{"formula": "a-SiO2 with an OH site density of 4.1 sites/nm²", "case": "reaction O-H* + HfCp(NMe2)3 → O-Hf(C5H5)(NMe2)2* + HNMe2 (HfCp(NMe2)3 = (cyclopentadienyl)tris(dimethylamido)hafnium) at a full inhibitor layer of butanoic acid (bound by nPrCOOH + OH* → C4H7O2* + H2O; 3.4 per nm²), 1.45 nm² supercell", "xc": "rev-vdW-DF2//r²SCAN+rVV10", "remark": "not checked against measurements; one patch of a glass that a learned potential made; the separated products may be too high; the slab has a lower form", "overall reaction energy, separated reactants to separated products [eV]": 0.21}
{"formula": "N2H4* decomposition to 2 NH2* on the (110) surface of molybdenum already carrying 2.3 cyclopentadienyl (Cp) groups per square nanometer", "case": "surface cell area 1.75 nm²", "xc": "RPBE//rev-vdW-DF2", "remark": "not checked against measurements", "Δ_rE for separately adsorbed species [eV]": -2.75}
{"formula": "(100)-(2×1) Si0.5Ge0.5 with one Cl on each dimer atom", "case": "etch step (*Si)2GeCl2 + H(g) → (*Si)GeHCl2 + *Si• (H• breaking the Ge-Si back bond, from the Ge side; once the site has reacted with 1 Cl2), initial bond lengths at one Ge site: Ge–Cl 2.14 and 2.24 Å, Ge–Si 2.37 and 2.46 Å, cell area 1.22 nm²", "xc": "r²SCAN+rVV10", "remark": "not checked against measurements; includes the strain of a crowded layer; one random arrangement of the alloy", "reaction energy ΔE_r from the isolated reactants to the product [eV]": -1.97, "ΔE_rxn (separated reactants → product, most favourable site found) [eV]": -2.13}
{"formula": "a-HfO2 with an OH site density of 6.7 sites/nm²", "case": "reaction O-H* + Hf(OtBu)4 → O-Hf(OtBu)3* + tBuOH (Hf(OtBu)4 = tetrakis(tert-butoxo)hafnium) at a full inhibitor layer of trimethoxy(propyl)silane (bound by Si(nPr)(OMe)3 + H* → SiC5H13O2* + CH4O; 2.5 per nm²), less one molecule per cell,, 1.19 nm² supercell", "xc": "optB88-vdW//r²SCAN+rVV10", "remark": "not checked against measurements; one patch of a glass that a learned potential made", "energy of the adsorbed products relative to the separated reactants [eV]": -0.88, "overall reaction energy, separated reactants to separated products [eV]": -0.23}
{"formula": "the reaction Al(acac)(CH3)2* → Al(acac)(CH3)* + CH3* on Al-terminated θ-CuAl2(001)", "case": "acac: acetylacetonate", "xc": "optB88-vdW//rev-vdW-DF2", "remark": "this method puts whole depositions too far uphill", "Δ_rE for separately adsorbed species [eV]": -0.14}
{"formula": "Pt(CH3)2(CO)(ads) → Pt(CH3)2(ads) + CO(ads) on PtSi(011) with Si termination, axes b < a < c", "xc": "optB88-vdW//rev-vdW-DF2", "remark": "this method puts whole depositions too far uphill; a pose with a barely broken bond is lower", "Δ_rE for separately adsorbed species [eV]": -0.01}
{"formula": "CH3CH* + O* -> CH3C* + OH* on Ir (211)", "xc": "rev-vdW-DF2", "remark": "not checked against measurements", "Δ_rE for separately adsorbed species [eV]": -0.28}
{"formula": "the reaction CoCp(CO)2* → Co(cyclo[CCHCHCHCH])(CO)2* + H* on Co(0001)", "xc": "rev-vdW-DF2", "remark": "this method puts whole depositions too far uphill", "Δ_rE for separately adsorbed species [eV]": -0.09}
{"formula": "dissociation of adsorbed CH2C(O)CCHCHC into adsorbed CHC(O)CCHCHC and H on Rh(211)", "xc": "rev-vdW-DF2", "remark": "not checked against measurements", "Δ_rE for separately adsorbed species [eV]": 0.01}
{"formula": "the reaction MoOCl4* + SiH3* → MoOCl3* + SiH3Cl* on Si-terminated tetragonal MoSi2(112)", "xc": "RPBE//rev-vdW-DF2", "remark": "this method puts whole depositions too far uphill; the surface itself rearranges", "Δ_rE for separately adsorbed species [eV]": 0.13}
{"formula": "*Mo(NH)I + *H → *Mo(NH) + *HI over Mo/N-terminated β-phase Mo2N(001)", "xc": "r²SCAN+rVV10//rev-vdW-DF2", "remark": "this method puts whole depositions too far uphill; the program warned about an electronic state", "Δ_rE for separately adsorbed species [eV]": 2.86}
{"formula": "amorphous SiBCN with 8% H (modelled as Si28B24N54C8H10)", "case": "reaction B-N + H2O → B-OH + H-N of one molecule with one B-N bond, lowest found in a search over such bonds", "xc": "r²SCAN on r²SCAN+rVV10 geometries", "remark": "the same calculation in r2SCAN+rVV10 missed its lab check on reaction energies; the glass is a bond-switching model; this glass's gap and easiest reactions may be those of defects", "overall reaction energy from the free gas molecule and guest-free glass to the product (negative if downhill) [eV]": -2.10}